Q: What does PBEsol+D3(BJ) give for Hg2Cd3ZnS4Se2 (space group P1) (remark: doubtful: it includes the strain energy of another functional's geometry)?
A: The energy of mixing from Cd3Hg3S4Se2 and Zn3Cd3S4Se2 in the P1 structure is -5.768 meV/atom.